DFT results

Be2SSe in I-42d, -3% biaxial strain in the (100) plane, other dimensions held by r2SCAN meta-GGA → direction-averaged hole mass m_h (harmonic mean) 0.473 m₀, elastic strain energy 19.85 meV atom⁻¹, mean in-plane normal stress in the tension-positive convention -7.023 GPa
AgCN in R3m, biaxially strained by +1% in the (11-20) plane by DFT-LDA (remark: doubtful: it relaxed to a cell whose proportions differ from the given one's by over 8%) → direction-averaged hole mass m_h (harmonic mean) 1.185 m₀, elastic strain energy 2.573 meV atom⁻¹, mean in-plane normal stress in the tension-positive convention 2.621 GPa